First-principles data

- amorphous InGaZnO4 of low density (5.53 g/cm³), Zn atom (bonded to 4 O; 3.56 Å from the defect) at an O vacancy holding one H (charge -1; as H on metal; the missing O was bonded to 2 In, 1 Ga and 1 Zn; nearest metals Zn at 1.9 Å, Ga at 2.0 Å, In at 2.6 Å, In at 2.8 Å and Ga at 3.2 Å): HSE06 on r2SCAN geometries (remark: such values missed their lab check; a learned potential made the glass; metals trap two of the electrons, and in HSE06 such forms are almost never as stable as charge +1) QCC C_Q for Zn-67 21.7 MHz